Simulation summary

We ran DFT-LDA on CaMgScAg3 [I4/mmm] and found that its DOS near E_F (about ±0.4 eV) is 0.617 states/eV per atom. When CsCl-type PdCu is calculated with r2SCAN+SOC, the DOS near E_F (about ±0.4 eV) is 1.058 states/eV per atom. We ran rSCAN on PtGa [Pm-3m] and found that its DOS near E_F (about ±0.4 eV) is 0.389 states/eV per atom. When AlAg [Pmmn] is calculated with BEEF-vdW, the DOS near E_F (about ±0.4 eV) is 0.280 states/eV per atom.